Calculated properties

[HSE06] TlI3 (space group Pnma), (001) surface, 9.6 Å film: ionisation energy = 6.8 eV
[LDA] IrCo₂Al (space group P4/mmm, No. 123), (110)-oriented surface, film thickness 9.2 Å (remark: doubtful: it includes the strain energy of another functional's geometry): γ_surf = 3.5 J/m²
[r2SCAN] VPd₅Au₂ (space group I4/mmm, No. 139), v_{V}× defect, 32 atoms per supercell (remark: doubtful: a missing or small moment may come from starting with too little spin, or none): N(E) within ~0.4 eV of EF = 0.807 states/eV per atom
[PBEsol] Ni₄PdAl₃ (space group P4/mmm, No. 123): N(E) within ~0.4 eV of EF = 0.420 states/eV per atom